First-principles data

| crystal | space group | case | theory | total energy minus that of the R3m configuration in which 25% of pairs are unlike [meV atom⁻¹] |
|---|---|---|---|---|
| Zn2SeTe | R3m | ordered R3m structure with 38% unlike-atom pairs | DFT (r2SCAN) | 0.956 |